Simulation summary

Compound; Case; Method; Remark; Result
alpha-Al2O3; Sn(Al) defect, direction-averaged, q = -1, n_def = 1e20 cm⁻³, carrier-phonon scattering not included; PBEsol (partly with r2SCAN force constants) + T-matrix and Boltzmann transport; "the same calculation in r2SCAN missed its lab check on dopants that give free carriers; the defect's scattering is probably a little low; may not be converged in the phonon mesh"; "lattice thermal conductivity at 300 K (free paths limited by boundaries to 20 nm) 9.98 W/(m K); lattice thermal conductivity at 300 K (free paths limited by boundaries to 100 nm) 14.8 W/(m K); lattice thermal conductivity at 300 K (free paths limited by boundaries to 1000 nm) 20.6 W/(m K)"
zinc-blende SiC; Co(C) defect, 1E20 defects/cm3 of charge +1, Co shifted off its lattice site (interstitial-like, adjacent vacancy), phonon scattering by carriers not included; HSE06 (partly with r2SCAN force constants) + T-matrix and Boltzmann transport; "the same calculation in r2SCAN missed its lab check on dopants that give free carriers; the defect's scattering is probably a little low; may not be converged in the phonon mesh; from a small supercell, whose images affect the defect strongly; rough, as a distortion around the defect is nearly unstable"; lattice thermal conductivity at 300 K (with only the defect's force-constant change) 193 W/(m K)